| Formula | Space group | System | Method | Remark | Result | experiment |
|---|---|---|---|---|---|---|
| tetragonal BaLaFeO4 | I4mm, #107 | - | SCAN | - | density of states within about 0.2 eV of the Fermi level 0.224 states/eV per atom; spin polarisation near the Fermi level -74.43 %; largest spin moment on one atom 3.952 μB | - |
| rhombohedral ordered MgZr0.5Ti0.5O3 | R3, #146 | (11-20) in-plane biaxial strain of +1.2% | HSE06 | - | computed band gap 5.08 eV | - |
| orthorhombic W2NiPt | Pmmm, #47 | - | EAM (force field) | doubtful: it relaxed to a cell whose proportions differ from the given one's by over 8% | volume 15.2 Å³/atom | - |
| Zr6GaP2 | P-62m | - | SevenNet-0 (machine-learned potential) | - | bulk modulus 133 GPa | - |
| phenacite-type trigermanium tetranitride | - | +3% (11-20) biaxial strain, out-of-plane dimension fixed | r2SCAN | - | hole mass (harmonic mean over directions) 1.564 m_e; energy relative to the unstrained cell 29.59 meV/atom; mean in-plane stress, positive in tension 12.43 GPa | - |
| monoclinic Fe3CoPd4 | C2/m, #12 | - | PBEsol | - | computed band gap 0.00 eV | - |
| cubic WCu3 | Fm-3m, #225 | (001) in-plane biaxial strain of -3.6% | WC | - | mean Fermi velocity 3.349 10⁵ m/s | - |
| InAlTeSe2 | Cm | - | r2SCAN+D3(BJ) | - | computed smallest direct gap 1.004 eV | - |
| YScAu2Si2 | P3m1 | at 12 GPa | rSCAN | - | volume 17.4 Å³/atom | - |
| PbFBr | P4/nmm | - | HSE06 | doubtful: it includes the strain energy of another functional's geometry | energy relative to the Cmcm structure -20.78 meV/atom | - |
| V5Ni | P63/mmc | - | MACE-MPA-0 (machine-learned potential) | - | volume 13.3 Å³/atom | - |
| trigonal Ni5Cu7 | P3m1, #156 | (0001) in-plane biaxial strain of +1.2% | PBEsol | - | volume 11.1 Å³/atom | - |
| monoclinic ZrSn2S4Se2 | Cm, #8 | +1.6% axial strain in the [010] direction | HSE06+D3 | - | volume 24.9 Å³/atom | - |
| Si2H2Cl4 | P21/c | - | r2SCAN+rVV10 | - | density 1.837 g/cm³; mean distance to the nearest neighbour 1.763 Å; lattice constant a 6.993 Å; lattice constant b 6.470 Å; lattice constant c 8.294 Å; β of the conventional cell 105.6 ° | - |
| rhombohedral CaCdAl4Ge2 | R-3m, #166 | - | PBEsol | - | volume 20.9 Å³/atom | - |
| L11 PtCu | R-3m | +1.6% biaxial strain in the (10-10) plane, other dimensions held | PBEsol | - | density of states within about 0.2 eV of the Fermi level 0.434 states/eV per atom; mean Fermi velocity 7.300 10⁵ m/s; energy relative to the unstrained cell 10.13 meV/atom; mean in-plane stress, positive in tension 7.541 GPa | - |
| tetragonal MnAu9Cu2 | P4/mmm, #123 | - | PET-OMat-S (machine-learned potential) | - | volume 16.8 Å³/atom | - |
| Tl-2212 (Ba2CaCu2Tl2O8) | - | under 4 GPa pressure | r2SCAN | - | lattice constant a 3.804 Å; lattice constant c 29.50 Å; density 7.613 g/cm³; mean distance to the nearest neighbour 2.096 Å; shortest distance from Ca to its first shell of neighbours 2.445 Å; longest distance from Ca to its first shell of neighbours 2.445 Å | Ba2CaCu2Tl2O8 (I4/mmm) at ambient pressure: density = 7.46 g/cm³; Ba2CaCu2Tl2O8 (tetragonal, 2212, I4/mmm) at ambient pressure: a = 3.85, c = 29.4 Å |
| Pb2Cd3SeTe4 | Cm | - | GW (G0W0@r2SCAN) | - | computed smallest direct gap 1.914 eV | - |
| orthorhombic Y4NiGa3 | Imm2, #44 | - | PBEsol | - | formation energy -0.60 eV/atom | - |
| PtCuPTe2 | Cmc21 | - | OFR2 | - | density of states within about 0.2 eV of the Fermi level 0.234 states/eV per atom | - |
| tetragonal VRu4Ge3 | I4/mmm, #139 | - | LDA | - | formation energy -0.29 eV/atom | - |
| monoclinic ruthenium tetraoxide | C2/c, #15 | under 1.5 GPa pressure | r2SCAN+D3(BJ) | - | onset of strong absorption (10 per μm) 2.726 eV; reflectance at 589 nm 25.02 %; refractive index at 589 nm 3.002; extinction coefficient at 589 nm 0.000; refractive index at 193 nm 1.756; extinction coefficient at 193 nm 1.455 | - |
| monoclinic Sc2Mg3Ge | Pm, #6 | - | PET-OMat-S (machine-learned potential) | without LO-TO splitting | highest zone-center phonon frequency 270 cm-1 | - |